1. clean NiSi(010) surface (indexed in Pnma with b as the shortest axis), surface Ni atom (bonded to 5 Si, and to I of the adsorbate; level with the adsorbate-free surface's top heavy atom) beside reacted SiH2I2 (split into SiH2 (on Ni and Si), I (on Ni) and I (on Si)), adsorption density 0.89 nm⁻²: RPBE ΔSCF on r²SCAN+rVV10 geometries (remark: its lab check passed, but had no case like this; the thin slab distorts; the surface is metastable, as it has a lower form; other products may be lower) Ni 2p3/2 chemical shift referenced to the substrate's own Ni 2p3/2 line -1.02 eV